Computed values

We ran LDA on Ge7Si5 [R3] and found that its calculated smallest direct gap is 0.290 eV.